{"compound": "Sr3Fe2O5", "space_group": "Immm", "system": "(010) surface, 7.6 Å film", "method": "DFT (PBEsol)", "average nearest-neighbor distance ⟨dNN⟩ [Å]": 2.053, "film thickness measured between the outermost atomic centers [Å]": 6.106, "smallest interatomic separation [Å]": 1.833}